Computed values

According to DFT (PBEsol), a (1 0 1)-oriented Ta4FeZn surface (space group #124) (t_film = 5.8 Å) has a γ_surf of 2.79 J m⁻².